Computed values

| compound | case | theory | remark | result |
|---|---|---|---|---|
| Si2N• dangling-bond center near the nitrided SiO$_2$/Si(110) interface | 0.3 Å into the amorphous SiO2 from interface 2, total charge 0, reaction: N-H + H′2 → N-H′ + HH′ | HSE06 | one path at one site in one model; this method missed its lab check | ΔE‡ (forward) 3.21 eV; energy of the transition state relative to the final state 3.21 eV; energy of reaction (final minus initial state) 0.00 eV |
| an O vacancy near the interface of amorphous La2O3 on amorphous HfO2 | 0.5 Å into the amorphous La2O3 from interface 1, total charge 0, reaction: the O vacancy + H2 → 2 H on its cations | r²SCAN | one path at one site in one model; the start was held apart, and is no minimum; the H2 is bound to the site; a doubtful saddle; no saddle lies above both ends; not checked against measurements | ΔE‡ (forward) 0.00 eV |
| V_N defect in the interface region of Al$_2$O$_3$ on GaN(0001) | 3.5 Å into the GaN from interface 2, the N face, (000-1), of GaN against Al2O3, total charge +2, reaction: H in the N vacancy → the vacancy + H on a nearby anion | HSE06 | one path at one site in one model; not checked against measurements | ΔE‡ (forward) 2.45 eV; energy of the transition state relative to the final state 1.36 eV; energy of reaction (final minus initial state) 1.09 eV |
| regular Ge–Ge bond near the Ge(001)/GeO$_2$ interface | 1.1 Å into the Ge from interface 1, total charge 0, reaction: Ge-Ge + HCl → Ge-Cl + H-Ge | r2SCAN+rVV10 | one path at one site in one model; may include a change elsewhere in the stack; an end point may not be fully relaxed; not checked against measurements | ΔE‡ (forward) 1.82 eV |
| Si DB with Si_2O backbonding near the HfO$_2$/Si(001) interface | 0.6 Å into the Si from interface 2, the lower (001) face of Si against HfO2, total charge 0, reaction: among the atoms of Si-F + H2O, a step that breaks Si-F, Hf-O, O-Hf, Hf-O and O-H and forms Si-O, O-Hf, O-H, Hf-F and Hf-O | RPBE | one path at one site in one model; a more direct path may be much lower; an end point may not be fully relaxed; not checked against measurements | ΔE‡ (forward) 1.84 eV |
| O vacancy near the interface of SiO$_2$ on polar GaN surfaces | 1.2 Å into the amorphous SiO2 from interface 1, the Ga face, (0001), of GaN against SiO2, total charge 0, reaction: the O vacancy + H2 → 2 H on its cations | HSE06 | one path at one site in one model; not checked against measurements | ΔE‡ (forward) 1.57 eV; energy of the transition state relative to the final state 2.53 eV; energy of reaction (final minus initial state) -0.95 eV |
| V_N defect in the interface region of HfO$_2$ on GaN(0001) | 4.1 Å into the GaN from interface 1, the Ga face, (0001), of GaN against HfO2, total charge +2, reaction: H in the N vacancy → the vacancy + H on a nearby anion | HSE06 | one path at one site in one model; not checked against measurements | ΔE‡ (forward) 2.35 eV; energy of the transition state relative to the final state 1.30 eV; energy of reaction (final minus initial state) 1.05 eV |
| threefold As with two Ga and one As neighbour, carrying a dangling bond, near the interface of Al$_2$O$_3$ on As-terminated GaAs(001) | 1.6 Å into the GaAs from interface 2, the lower As-terminated (001) face of GaAs against Al2O3, total charge +1, reaction: As-H + H in a bond of the channel → bare As + H2 | r²SCAN | one path at one site in one model; a route with other bond changes is lower; the bonds that change differ from those named; an end point may not be fully relaxed; not checked against measurements | ΔE‡ (forward) 1.96 eV |
| near-interface V_O, amorphous HfO$_2$ on 1L WSe$_2$ | 1.5 Å into the amorphous HfO2 from interface 2, total charge +1, reaction: H in the O vacancy → the vacancy + H on a nearby anion | HISS | one path at one site in one model; may include a change elsewhere in the stack; not checked against measurements | ΔE‡ (forward) 2.45 eV; energy of the transition state relative to the final state 0.64 eV; energy of reaction (final minus initial state) 1.81 eV |
| near-interface V_O, amorphous SiO$_2$ on 1L MoS$_2$ | 3.2 Å into the amorphous SiO2 from interface 1, total charge 0, reaction: Si-Si + H2 → Si-H + H-Si | r2SCAN+rVV10 | one path at one site in one model; may include a change elsewhere in the stack; not checked against measurements | ΔE‡ (forward) 2.21 eV; energy of the transition state relative to the final state 3.00 eV; energy of reaction (final minus initial state) -0.79 eV |
| oxygen vacancy near the a-HfO$_2$/a-SiO$_2$ interface (model 2) | 1.8 Å into the amorphous HfO2 from interface 1, total charge 0, reaction: among the atoms of the O vacancy + H2, a step that breaks Hf-O, Hf-O, Hf-H, Hf-H, Hf-O and Hf-O and forms Hf-H, Hf-H, Hf-O and Hf-H | RPBE | one path at one site in one model; a more direct path may be much lower; not checked against measurements | ΔE‡ (forward) 0.43 eV; energy of the transition state relative to the final state 1.01 eV |
| regular Si-Si bond site in the near-interface region of SiO$_2$ on (001)-oriented Si$_{0.75}$Ge$_{0.25}$ pseudomorphically strained to Si | 1.6 Å into the Si0.75Ge0.25 from interface 1, total charge 0, reaction: Si-Si + H2S → Si-SH + H-Si | HISS | one path at one site in one model; an end point may not be fully relaxed; more than one step, with one saddle converged; the reactants have a lower arrangement; not checked against measurements | ΔE‡ (forward) 2.26 eV |